According to r2SCAN+rVV10, Ge3SeS2 (space group Pnma) has a B$_0$ of 30 GPa.
According to r2SCAN+U, NiMgSiO$_4$ (space group Imma) has a G of 120 GPa and a Young modulus of 301 GPa.
According to DFT (r2SCAN), AuPdMo$_4$N$_2$ (space group P2/m) has a net magnetic moment μ of 0.00 Bohr magnetons per atom.
At the r2SCAN+rVV10 level, the (011) surface of TlPO4 (space group Cmcm) shows an IP of 8.15 eV.